DFT results

Within PBEsol on HSE06 geometries, Zn at an interstitial site in diamond cubic Si (space group Fd3̄m) (charge +1, spin 1/2, about Td symmetry, nucleus: Si with 4 Si at 2.35 to 2.36 Å, 4.54 Å from the atom with the most spin, mean of 12 alike) (remark: probably depends on the cell's size; the isotropic part lacks core polarization) is found to have an isotropic hyperfine constant a(²⁹Si) of -1.96 MHz and an anisotropic ²⁹Si hyperfine constant b (A∥ = a + 2b) of -0.84 MHz.